DFT results

We ran r2SCAN-D4//ωB97X-D3(BJ) on the formation of the BH⁺/H⁻ ion pair in electron collisions with free BH2 molecules (remark: not checked against measurements) and found that its thermodynamic threshold (T = 0 K) is 12.61 eV. When bond scission in adsorbed CH3CH2C yielding CH3CHC* + H* on the Ni/Si termination of NiSi(010) (Miller indices for b < a < c) is calculated with harmonic transition-state theory on rev-vdW-DF2 (remark: this method missed its lab check on barriers), the lg(k_fwd/s⁻¹) at 200 °C is 7.9, the lg(k_fwd/s⁻¹) at 300 °C is 8.7, the lg(k_fwd/s⁻¹) at 400 °C is 9.3 and the lg(k_rev/s⁻¹) at 300 °C, site-normalised, unit coverages is 6.3. When Y-doped wurtzite GaN with Y on 33.3% of cation sites ((0001)-oriented film at +2% epitaxial strain, biaxial, one Ga32Y16N48 special quasirandom structure, uniform switching through the hexagonal layered (h-BN-type) phase) is calculated with r2SCAN+rVV10 (remark: not checked against measurements), the polarization switching barrier is 253.4 meV per formula unit and the ΔE between final and initial polarization states, E_final − E_initial, with dopants kept on their original sites is -0.3 meV per formula unit. We ran PBEsol on HSE06 geometries on Cu_Si in 4H-CSi (P63mc, No. 186) (4H polytype, charge -2, spin 1/2, on the hexagonal site of Si, about Cs symmetry, nucleus: C with 4 Si at 1.88 to 1.91 Å, 4.75 Å from the atom with the most spin, mean of 2 alike) and found that its ¹³C Fermi contact term a is 8.69 MHz, its dipolar ¹³C hyperfine coupling constant T (A∥ = a_iso + 2T) is 5.00 MHz and its net spin within the atom's Voronoi cell is 0.043 electrons. We ran r2SCAN+rVV10 on the etch step (*Si)SiH3 + *Ge-H → *Si + *Ge + SiH4(g) (SiH4 leaving, with a neighbour's H; once the site has reacted with 2 H2) on Si0.5Ge0.5(100)-(2×1), with one H on each dimer atom (at the Si that starts bonded to H at 1.48, H at 1.48, H at 1.49 and Si at 2.35 Å, whose 2.35 Å bond breaks, 1.22 nm² cell) (remark: one random arrangement of the alloy) and found that its Si-H distance at the transition state (a bond that the reaction forms) is 1.53 Å, its scissile Ge–H bond length in the transition structure is 1.96 Å and its scissile Si–Si bond length in the transition-state geometry is 3.32 Å. When the band of the O-H stretch of hydrogen-bonded OH bonded to two Hf (one mode per cell) at the reacting site before the step O-H* + O-HfCl3* → (O)2HfCl2* + HCl (earlier: HfCl4 binds at O-H and loses Cl as HCl) on hydroxylated monoclinic HfO2(-111), with 2.3 terminal OH and 2.3 bridging OH per nm² (1.3 nm² cell) is calculated with DFT-PBEsol, the average length of the stretching bonds is 1.038 Å. We ran rev-vdW-DF2 on F on S's site in free-standing monolayer 2H-WS2 (remark: such values missed their lab check) and found that its ε(+/0) − Ev is 0.91 eV, its Ec − ε(+/0) is 0.96 eV, its (+1/0) transition level referenced to vacuum is -5.02 eV, its ε(0/−) − Ev is 1.74 eV, its Ec − ε(0/−) is 0.12 eV and its (0/-1) transition level referenced to vacuum is -4.18 eV. We ran HSE06-D3(BJ)//r2SCAN+rVV10 on the etch step (*O)2SiF2 + H(g) → (*O)SiF2• + *OH (H• breaking the Si-O back bond, from the O side; once the site has reacted with 1 HF) on noncrystalline SiO2 surface with 4.1 OH per 100 Å² (site starting with two Si–F bonds (1.57, 1.58 Å) and two Si–O bonds (1.60, 1.61 Å) on one Si, rupture of the 1.61 Å bond, 1.45 nm² per cell) (remark: one patch of a glass that a learned potential made; one site of one small amorphous model; the surface is metastable, as it has a lower form) and found that its calculated band gap of the thin slab before the reaction step, including surface states is 7.42 eV, its E_HOMO − E_vac of the slab before reaction is -8.96 eV, its lowest unoccupied orbital energy of the initial slab on the absolute vacuum scale is -1.54 eV, its calculated energy gap Eg of the thin slab with its surface states at the transition state is 3.07 eV and its calculated thin-slab band gap including surface states with the products adsorbed is 3.38 eV.